Task: estimate the PET-MAD-S 1.6 (machine-learned potential) result for Hf2CN in P4/mmm, No. 123 (biaxially strained by -1.6% in the (001) plane) (remark: without LO-TO splitting).
Answer: highest-frequency Γ mode without LO–TO splitting 552 cm^-1

Task: estimate the DFT-PBEsol result for CuInF4 in C2/m, No. 12 ((001) biaxial strain, ε∥ = -2.4%, ε⊥ = 0) (remark: without LO-TO splitting).
Answer: highest-frequency Γ mode without LO–TO splitting 469 cm^-1